[HSE06] beta-Si3N4 (space group P63/m), (V_N–C_Si) defect complex, energetically preferred configuration in each charge state (remark: not checked against measurements): (+1/+3) level relative to the valence band maximum = 0.78 eV, dε(+3/+1)/dP, referenced to the VBM = -27 meV/GPa, pressure coefficient of the depth of the (+3/+1) charge transition level below the conduction band edge = 40 meV/GPa
[DD-RSH-CAM] beta-Ga2O3 (space group C2/m), Cl_i center (remark: a lower state may be missing; the host's gap may be too wide; this method missed its lab check): (-1/+1) level relative to the valence band maximum = 3.85 eV, (-1/+1) level's depth below the conduction band minimum = 1.89 eV
[HSE06] O at the S position paired with a vacancy of S across the layer in a free-standing 2H-MoS2 monolayer (remark: such values missed their lab check): (-1/0) level relative to the valence band maximum = 1.77 eV, (-1/0) level's depth below the conduction band minimum = 0.45 eV, ε(0/-1) − E_vac = -4.60 eV
[DD-RSH-CAM] alpha-GeSe (space group Pnma), P_Se center (remark: may be too deep; this method missed its lab check): (-1/0) level relative to the valence band maximum = 0.05 eV, (-1/0) level's depth below the conduction band minimum = 1.25 eV